| compound | symmetry | functional | remark | result |
|---|---|---|---|---|
| Hf2ZrCoCu2Al3 | Amm2 | DFT (r2SCAN) | - | hyperbolic bandwidth 0.00 eV; average interband ε₂ between 800 and 2500 nm 34 |
| CdHfGeO5 | C2/c | r²SCAN shifted to the HSE06 gap | - | long-wavelength index of refraction 1.90; clamped-ion dielectric permittivity ε(∞) 3.62; n(589 nm) 1.94; birefringence in the long-wavelength limit 0.041; Δn(589 nm) 0.043; Abbe's number 38 |
| Ba2AgZn3Sn4 | P-4m2 | DFT (r2SCAN) | - | Fermi-level DOS projected onto Ba 5d orbitals (per eV per Ba atom) 0.26; Fermi-level DOS projected onto Ag 4d orbitals (per eV per Ag atom) 0.079; Fermi-level DOS projected onto Zn 3d orbitals (per eV per Zn atom) 0.009; Fermi-level DOS projected onto Sn 5s orbitals (per eV per Sn atom) 0.027; Fermi-level DOS projected onto Sn 5p orbitals (per eV per Sn atom) 0.43 |
| PbTiO3 | Cc | DFT (r2SCAN) | - | effective mass of electrons 0.95 m₀ |
| CaO2 | Cmcm | DFT (r2SCAN) | - | n(O 2p) per atom summed over filled states 4.7; normalized first moment of the occupied O 2p projected density of states about the VBM -3.27 eV |
| YAg3 | Pm-3n | DFT (r2SCAN) | elastically unstable | crystal density 8.56 g/cm³ |
| YScOSe2 | P4/nmm | DFT (r2SCAN) | - | bulk/shear modulus ratio 2.24; vl 5.04 km/s; transverse sound velocity 2.67 km/s; Debye velocity 2.98 km/s; Debye temp. 323 K; minimum lattice thermal conductivity 0.77 W m⁻¹ K⁻¹ |
| VFe2Pt3 | P4/mmm | DFT (r2SCAN) | - | compression modulus 230 GPa |